{"compound": "GeO₂ (germanium oxide)", "system": "interstitial carbon (Cᵢ) diffusion, α-quartz, neutral", "method": "RPA+ on r2SCAN's orbitals", "remark": "this method missed its lab check", "migration energy E_m parallel to [0 0 1] [eV]": 2.99}